Relaxed structures from a DFT study of the reaction AsH3(g) → AsH2* + H* (dissociative adsorption; AsH2 goes to the Al atom and H to the Sb atom) at two bonded surface atoms (bare Al and bare Sb) on clean AlSb(110)

They can include metastable forms and reference structures, such as a clean host or a free molecule. Learned potentials proposed many of the starting structures, and made any amorphous part.

A slab (Al30AsH15Sb30), relaxed in r2SCAN+rVV10 with the first 24 atoms held:
76
Lattice="13.0637 0 0 0 12.3166 0 0 0 25" pbc="T T F"
H 2.177 3.626 6
H 6.532 3.626 6
H 10.886 3.626 6
H 2.177 9.784 6
H 6.532 9.784 6
H 10.886 9.784 6
H 0 0.912 6.114
H 4.355 0.912 6.114
H 8.709 0.912 6.114
H 0 7.071 6.114
H 4.355 7.071 6.114
H 8.709 7.071 6.114
Al 0 0 7.404
Al 4.355 0 7.404
Al 8.709 0 7.404
Sb 2.177 4.619 7.404
Sb 6.532 4.619 7.404
Sb 10.886 4.619 7.404
Al 0 6.158 7.404
Al 4.355 6.158 7.404
Al 8.709 6.158 7.404
Sb 2.177 10.777 7.404
Sb 6.532 10.777 7.404
Sb 10.886 10.777 7.404
Al 10.887 3.003 9.548
Al 2.181 9.158 9.546
Al 6.529 9.158 9.547
Al 10.887 9.156 9.545
Sb 0.003 1.464 9.606
Sb 4.356 1.468 9.604
Sb 8.71 1.465 9.603
Al 2.178 3.006 9.551
Al 6.534 3.005 9.551
Sb 0.004 7.623 9.606
Sb 4.356 7.619 9.608
Sb 8.708 7.623 9.606
Al 0.001 12.222 11.746
Al 8.714 12.224 11.746
Sb 2.179 4.525 11.762
Sb 6.538 4.524 11.76
Sb 10.887 4.527 11.754
Al 0.003 6.075 11.756
Al 4.358 6.072 11.758
Al 8.71 6.078 11.758
Sb 2.184 10.677 11.756
Sb 6.532 10.679 11.757
Sb 10.89 10.671 11.758
Al 4.357 12.234 11.751
Sb 0.002 1.489 13.901
Sb 4.355 1.51 13.906
Sb 8.713 1.49 13.901
Sb 0.009 7.642 13.931
Sb 4.356 7.616 13.928
Sb 8.707 7.646 13.931
Al 2.17 3.046 14.013
Al 6.541 3.046 14.013
Al 10.889 3.037 14.001
Al 2.196 9.185 14.002
Al 6.515 9.185 14.003
Al 10.891 9.186 14.012
Al 0.007 5.595 15.591
Al 8.706 5.597 15.59
Al 4.358 11.797 15.567
Al 8.731 11.785 15.573
Al 13.05 11.784 15.573
Al 4.355 5.755 15.819
Sb 2.177 10.525 16.335
Sb 6.54 10.526 16.336
Sb 2.171 4.313 16.358
Sb 6.541 4.316 16.357
Sb 10.888 4.324 16.353
Sb 10.889 10.491 16.364
As 4.34 7.161 17.974
H 3.176 8.067 18.258
H 5.457 8.125 18.26
H 4.357 6.368 19.249

A slab (Al30AsH15Sb30), relaxed in r2SCAN+rVV10 with the first 24 atoms held:
76
Lattice="13.0637 0 0 0 12.3166 0 0 0 25" pbc="T T F"
H 2.177 3.626 6
H 6.532 3.626 6
H 10.886 3.626 6
H 2.177 9.784 6
H 6.532 9.784 6
H 10.886 9.784 6
H 0 0.912 6.114
H 4.355 0.912 6.114
H 8.709 0.912 6.114
H 0 7.071 6.114
H 4.355 7.071 6.114
H 8.709 7.071 6.114
Al 0 0 7.404
Al 4.355 0 7.404
Al 8.709 0 7.404
Sb 2.177 4.619 7.404
Sb 6.532 4.619 7.404
Sb 10.886 4.619 7.404
Al 0 6.158 7.404
Al 4.355 6.158 7.404
Al 8.709 6.158 7.404
Sb 2.177 10.777 7.404
Sb 6.532 10.777 7.404
Sb 10.886 10.777 7.404
Al 2.177 2.985 9.519
Al 6.532 9.16 9.547
Al 10.879 9.163 9.548
Sb 4.358 1.457 9.611
Sb 8.707 1.465 9.605
Sb 13.06 1.456 9.61
Al 6.531 3.005 9.551
Al 10.885 3.002 9.552
Sb 4.359 7.619 9.613
Sb 8.709 7.619 9.611
Sb 13.062 7.633 9.599
Al 2.186 9.162 9.553
Sb 2.183 4.553 11.678
Al 13.053 6.078 11.741
Sb 6.534 4.521 11.76
Sb 10.882 4.524 11.764
Al 4.374 6.084 11.777
Al 8.704 6.079 11.771
Sb 2.179 10.665 11.776
Sb 6.537 10.668 11.763
Sb 10.872 10.68 11.758
Al 4.36 12.217 11.759
Al 8.701 12.238 11.757
Al 13.061 12.212 11.755
Al 2.191 2.985 13.825
Sb 4.384 1.482 13.925
Sb 8.695 1.497 13.92
Sb 13.06 1.481 13.915
Sb 13.057 7.674 13.897
Al 10.883 3.032 14.009
Al 6.536 3.085 14.039
Sb 4.36 7.571 13.97
Sb 8.696 7.628 13.956
Al 2.228 9.175 14.036
Al 6.498 9.176 14.013
Al 10.862 9.206 14.014
Al 8.656 5.588 15.641
Al 12.87 5.667 15.567
Al 0.022 11.776 15.602
Al 4.36 11.754 15.589
Al 8.707 11.769 15.577
Sb 2.218 4.625 15.946
Al 4.55 6.089 16.201
Sb 6.52 4.296 16.408
Sb 10.834 4.281 16.403
Sb 2.186 10.485 16.381
Sb 6.538 10.485 16.362
Sb 10.893 10.508 16.362
H 4.351 6.985 17.496
H 3.27 2.261 17.612
As 1.804 2.671 17.674
H 2.059 3.549 18.887

A slab (Al30AsH15Sb30), relaxed in r2SCAN+rVV10 with the first 24 atoms held:
76
Lattice="13.0637 0 0 0 12.3166 0 0 0 25" pbc="T T F"
H 2.177 3.626 6
H 6.532 3.626 6
H 10.886 3.626 6
H 2.177 9.784 6
H 6.532 9.784 6
H 10.886 9.784 6
H 0 0.912 6.114
H 4.355 0.912 6.114
H 8.709 0.912 6.114
H 0 7.071 6.114
H 4.355 7.071 6.114
H 8.709 7.071 6.114
Al 0 0 7.404
Al 4.355 0 7.404
Al 8.709 0 7.404
Sb 2.177 4.619 7.404
Sb 6.532 4.619 7.404
Sb 10.886 4.619 7.404
Al 0 6.158 7.404
Al 4.355 6.158 7.404
Al 8.709 6.158 7.404
Sb 2.177 10.777 7.404
Sb 6.532 10.777 7.404
Sb 10.886 10.777 7.404
Al 2.177 2.987 9.522
Al 6.532 9.16 9.548
Al 10.88 9.162 9.548
Sb 4.357 1.457 9.611
Sb 8.707 1.465 9.605
Sb 13.059 1.458 9.609
Al 6.531 3.004 9.551
Al 10.884 3.002 9.552
Sb -0.001 7.632 9.6
Sb 4.358 7.618 9.613
Sb 8.709 7.619 9.611
Al 2.186 9.161 9.552
Sb 2.182 4.545 11.689
Al 13.054 6.073 11.74
Sb 6.533 4.519 11.76
Sb 10.881 4.524 11.764
Al 4.371 6.08 11.775
Al 8.702 6.078 11.77
Sb 2.179 10.667 11.774
Sb 6.539 10.671 11.762
Sb 10.872 10.681 11.756
Al 4.361 12.218 11.759
Al 8.702 12.241 11.758
Al 13.062 12.213 11.752
Al 2.194 2.975 13.843
Sb 4.387 1.478 13.928
Sb 8.696 1.499 13.923
Sb 13.058 1.478 13.916
Sb 13.056 7.673 13.892
Al 10.884 3.035 14.012
Al 6.535 3.086 14.04
Sb 4.362 7.578 13.96
Sb 8.694 7.626 13.955
Al 2.227 9.175 14.031
Al 6.5 9.18 14.012
Al 10.86 9.202 14.009
Al 8.658 5.589 15.645
Al 12.877 5.684 15.583
Al 0.013 11.754 15.58
Al 4.355 11.753 15.594
Al 8.701 11.769 15.578
Sb 2.225 4.635 15.946
Al 4.548 6.106 16.192
Sb 6.515 4.306 16.405
Sb 10.84 4.288 16.405
Sb 2.179 10.479 16.377
Sb 6.535 10.483 16.365
Sb 10.886 10.5 16.358
H 1.06 1.998 17.079
H 3.193 2.149 17.471
H 4.361 7.006 17.486
As 1.949 2.905 17.927

A slab (Al30AsH15Sb30), relaxed in r2SCAN+rVV10 with the first 24 atoms held:
76
Lattice="13.0637 0 0 0 12.3166 0 0 0 25" pbc="T T F"
H 2.177 3.626 6
H 6.532 3.626 6
H 10.886 3.626 6
H 2.177 9.784 6
H 6.532 9.784 6
H 10.886 9.784 6
H 0 0.912 6.114
H 4.355 0.912 6.114
H 8.709 0.912 6.114
H 0 7.071 6.114
H 4.355 7.071 6.114
H 8.709 7.071 6.114
Al 0 0 7.404
Al 4.355 0 7.404
Al 8.709 0 7.404
Sb 2.177 4.619 7.404
Sb 6.532 4.619 7.404
Sb 10.886 4.619 7.404
Al 0 6.158 7.404
Al 4.355 6.158 7.404
Al 8.709 6.158 7.404
Sb 2.177 10.777 7.404
Sb 6.532 10.777 7.404
Sb 10.886 10.777 7.404
Al 2.178 2.987 9.522
Al 6.532 9.16 9.548
Al 10.881 9.162 9.548
Sb 4.358 1.457 9.611
Sb 8.707 1.466 9.604
Sb 13.061 1.458 9.609
Al 6.531 3.004 9.551
Al 10.885 3.001 9.551
Sb -0.001 7.632 9.6
Sb 4.359 7.619 9.613
Sb 8.709 7.619 9.611
Al 2.186 9.162 9.552
Sb 2.183 4.546 11.69
Al 13.054 6.073 11.739
Sb 6.533 4.519 11.759
Sb 10.881 4.522 11.763
Al 4.372 6.081 11.774
Al 8.703 6.077 11.769
Sb 2.181 10.666 11.774
Sb 6.541 10.672 11.761
Sb 10.875 10.682 11.756
Al 0.001 12.215 11.753
Al 4.362 12.218 11.76
Al 8.704 12.242 11.757
Al 2.195 2.976 13.845
Sb 4.388 1.479 13.93
Sb 8.697 1.5 13.923
Sb 13.058 1.479 13.918
Sb 13.057 7.673 13.89
Al 10.884 3.035 14.011
Al 6.536 3.086 14.04
Sb 4.364 7.579 13.96
Sb 8.696 7.626 13.954
Al 2.227 9.173 14.03
Al 6.502 9.18 14.01
Al 10.861 9.202 14.007
Al 8.66 5.589 15.644
Al 12.879 5.685 15.584
Al 0.013 11.754 15.582
Al 4.354 11.754 15.596
Al 8.701 11.77 15.577
Sb 2.227 4.637 15.947
Al 4.552 6.107 16.191
Sb 6.517 4.306 16.404
Sb 10.843 4.288 16.405
Sb 2.179 10.478 16.376
Sb 6.535 10.483 16.363
Sb 10.885 10.5 16.356
H 1.169 1.937 17.048
H 3.262 2.229 17.549
H 4.363 7.006 17.486
As 1.951 2.908 17.93
